Computed values

amorphous SiO2 surface bearing 4.1 OH groups per nm², SiH3(NSi2H6) adsorbed, A = 1.45 nm² per cell; ωB97M-V//r²SCAN+rVV10 (remark: not checked against measurements; one patch of a glass that a learned potential made; the slab has a lower form); molecular adsorption energy, E(surface + molecule) − E(surface) − E(molecule): -0.78 eV
clean Cu(111), tetrakis(tert-butoxo)hafnium adsorbed on a full inhibitor layer of acetic acid (bound by AcOH → C2H3O2* + ½ H2; 6.7 per nm²), less one molecule per cell,, A = 1.48 nm² per cell; rev-vdW-DF2//r²SCAN+rVV10 (remark: not checked against measurements); molecular adsorption energy, E(surface + molecule) − E(surface) − E(molecule): -0.63 eV
hydroxylated monoclinic ZrO2(-111), with 4.5 bridging OH per nm², tetrakis(dimethylamido)hafnium adsorbed on a full inhibitor layer of (dimethylamino)trimethylsilane (bound by SiMe3(NMe2) + H* → SiC3H9* + C2H7N; 3.0 per nm²), 1.33 nm² cell; ωB97M-V//r²SCAN+rVV10 (remark: not checked against measurements); molecular adsorption energy, E(surface + molecule) − E(surface) − E(molecule): -0.78 eV
bare TiN(100), tricarbonyl(1,3-cyclohexadiene)ruthenium adsorbed on a full inhibitor layer of butanal (bound by butanal → C4H7O* + ½ H2; 5.6 per nm²), 1.78 nm² cell; r²SCAN+rVV10 (remark: not checked against measurements; its electronic state is in doubt); molecular adsorption energy, E(surface + molecule) − E(surface) − E(molecule): -0.65 eV